Computed values

| formula | system | method | remark | result |
|---|---|---|---|---|
| a-GaZnO (Ga:Zn = 1:5) | Zn atom (with a share of the trapped electrons; neighbours O at 2.02, 2.02 and 2.07 Å; nearest metal Ga at 2.44 Å; 1.59 Å from the defect) at an O vacancy (charge 0; the missing O was bonded to 1 Ga and 3 Zn; nearest metals Ga at 1.5 Å, Zn at 1.6 Å, Zn at 2.7 Å, Zn at 2.8 Å and Zn at 3.1 Å) | r²SCAN | such values missed their lab check; a learned potential made the glass | ⁶⁷Zn NQCC (C_Q) -17.2 MHz; EFG tensor asymmetry 0.37 |
| a-InZnO (In:Zn = 1:5) | Zn atom (bonded to 4 O; 2.69 Å from the defect) at an O vacancy holding two H (charge +2; as one H on metal and a hydroxyl; the missing O was bonded to 2 In and 2 Zn; nearest metals Zn at 1.8 Å, In at 2.4 Å, In at 2.4 Å, Zn at 2.8 Å and Zn at 3.6 Å) | r²SCAN | such values missed their lab check; a learned potential made the glass | ⁶⁷Zn NQCC (C_Q) -26.8 MHz; EFG tensor asymmetry 0.38 |
| amorphous In-Zn oxide (In:Zn = 1:3) | Zn atom (bonded to 4 O; to 5 O without the defect; 2.47 Å from the defect) at an O vacancy (charge +2; the missing O was bonded to 2 In and 2 Zn; nearest metals In at 2.4 Å, In at 2.5 Å, Zn at 2.5 Å, Zn at 2.9 Å and Zn at 2.9 Å) | HSE06 on r2SCAN geometries | such values missed their lab check; a learned potential made the glass; the sign means little, as η is near 1 | ⁶⁷Zn NQCC (C_Q) 12.3 MHz |
| amorphous Ga-Zn oxide (Ga:Zn = 1:2) | Zn atom (bonded to 4 O; 3.42 Å from the defect) at interstitial H (charge -1; as H on metal; nearest metals Ga at 1.6 Å, Ga at 2.4 Å, Zn at 3.0 Å, Zn at 3.2 Å and Zn at 3.3 Å) | HSE06 on r2SCAN geometries | such values missed their lab check; a learned potential made the glass; usually not the lowest form at this charge; includes a lasting rearrangement of the glass | ⁶⁷Zn NQCC (C_Q) 15.5 MHz |